First-principles data

Q: What does r2SCAN+rVV10 give for B1 MgS?
A: The density is 2.69 g/cm³, the energy above competing phases is -847 meV/atom and the cohesive energy is 4.14 eV/atom.
In experiments on MgS (Fm-3m), the density is 2.68 g/cm³ (cubic, theoretical density) and the cohesive energy is 185 kcal/mol, or 4.01 eV per atom (six-coordinate structure).